First-principles data

Crystal	Symmetry	Case	Method	Theoretical VBM–CBM gap [eV]
Mg2Cd2S3Te	R3m	(11-20) surface, 4.2 Å film	HSE06 hybrid DFT	3.39
HfCuSi2	P4/nmm	(100) surface, 5.5 Å film	r²SCAN-L	0.00
La2SnO	P4/nmm	(100) surface, 9.4 Å film	r²SCAN+D3(BJ)	0.00
LaPdZnGe2 (100) surface	No. 119	film 8.4 angstroms in thickness	DFT (PBEsol)	0.00
RbTlI2 (10-10) surface	No. 166	film 7.2 angstroms in thickness	N12-SX	3.06
CaTiF6 (110) surface	No. 225	film 11.6 angstroms in thickness	DFT (PBEsol)	3.88
TaWMo2	-	(010) film, about 9 Å thick (on the ordered crystal's own axes), with Ti for the outermost Mo	rMS-RPBEl	0.00
SrMg2Y (110) surface	No. 123	film 5.6 angstroms in thickness	r2SCAN meta-GGA	0.00
Ta4GaTe3SeS4	No. 160	-	r2SCAN meta-GGA	0.00
MgHgZn2Te4 (11-20) surface	No. 156	film 8.8 angstroms in thickness	HSE06 hybrid DFT	2.39
La2Ru4AlIn3B2	No. 107	-	DFT (PBEsol)	0.00
Sr4O2TeSe	Amm2	-	r²SCAN0	3.30
Pb3S2Se	P21/m	(010) surface, 8.4 Å film	TASK	2.35
Mg2Cd2ZnS5 (100) surface	No. 44	film 6.0 angstroms in thickness	HSE06 hybrid DFT	3.15
K2NaI3	Immm	-	HSE06 hybrid DFT	4.67
LaGaN2	No. 152	-	RS-DDH	3.75
Al10As3P5Sb2	Pm	-	r²SCAN-L	0.00
CsBr3 (11-20) surface	No. 166	film 12.8 angstroms in thickness	r2SCAN meta-GGA	2.19
ordered Pd5Zn0.75Cd0.25	No. 139	-	DFT (PBEsol)	0.00
Nb5In (110) surface	No. 123	film 4.8 angstroms in thickness	HSEsol+SOC	0.00
Ti2W10Al3Cu	No. 42	-	HSE06 hybrid DFT	0.00
ZrPtSi2 (001) surface	No. 63	film 3.9 angstroms in thickness	HISS	0.00
ordered GaSe0.5S0.5	No. 10	2D sheet, 2 monolayers	HISS	3.00
ScCu4P2	No. 166	-	DFT (PBEsol)	0.00
Mn3Cu4Ge2	-	(10-10) film, about 12 Å thick (on the ordered crystal's own axes), with Pd for the outermost Cu	HSE06 hybrid DFT	0.00
Mn4ZnGaC2 (11-20) surface	No. 187	film 7.1 angstroms in thickness	HSE06 hybrid DFT	0.00
Sn2Si3C4Ge (010) surface	No. 44	film 6.9 angstroms in thickness	r²SCAN+SOC	0.00
Sc3Pt3CuGe2	No. 189	-	HSE06 hybrid DFT	0.00
SnPbSi6C4Ge4	No. 38	-	HSE06 hybrid DFT	0.00
BeMg3S4	No. 121	-	evGW0@PBEsol	5.08
MgAg2GeSe4 (100) surface	No. 82	film 14.8 angstroms in thickness	HISS	1.98
WSi3C4	No. 42	-	r2SCAN meta-GGA	0.00